Task: estimate the r²SCAN result for Na2ZnO2 (space group P21/c, No. 14).
Answer: mean Bader charge on sodium atoms 0.85 e, mean Bader charge on zinc atoms 1.17 e and mean Bader charge on oxygen atoms -1.43 e

Task: estimate the r2SCAN+rVV10 result for C22H24O6S2 (space group P-1, No. 2).
Answer: mean Bader charge on carbon atoms 0.25 e, mean Bader charge on hydrogen atoms 0.07 e, mean Bader charge on oxygen atoms -1.18 e and mean Bader charge on sulfur atoms -0.02 e

Q: What does r2SCAN+rVV10 give for ordered Rb0.2K0.8I0.8Br0.2 (space group I4/m, No. 87)?
A: The mean Bader charge on rubidium atoms is 0.82 e, the mean Bader charge on potassium atoms is 0.83 e, the mean Bader charge on iodine atoms is -0.82 e and the mean Bader charge on bromine atoms is -0.85 e.

Task: estimate the r²SCAN result for Cu3Au-type ZrPt3.
Answer: mean Bader charge on zirconium atoms 1.97 e and mean Bader charge on platinum atoms -0.66 e

Q: What does r²SCAN give for SrMg2Si2 (space group P21/m, No. 11)?
A: The mean Bader charge on strontium atoms is 1.35 e, the mean Bader charge on magnesium atoms is 1.51 e and the mean Bader charge on silicon atoms is -2.18 e.

Task: estimate the r2SCAN+rVV10 result for ordered Mg0.5Cd2.5PCl3 (space group P-3m1, No. 164).
Answer: mean Bader charge on magnesium atoms 1.75 e, mean Bader charge on cadmium atoms 0.85 e, mean Bader charge on phosphorus atoms -0.73 e and mean Bader charge on chlorine atoms -0.75 e

Task: estimate the r²SCAN result for NbWIr6 (space group P4/mmm, No. 123).
Answer: mean Bader charge on niobium atoms 1.66 e, mean Bader charge on tungsten atoms 1.36 e and mean Bader charge on iridium atoms -0.50 e

Task: estimate the r²SCAN result for Mn2CoIr9 (space group P4/mmm).
Answer: mean Bader charge on manganese atoms 1.03 e, mean Bader charge on cobalt atoms 0.61 e and mean Bader charge on iridium atoms -0.30 e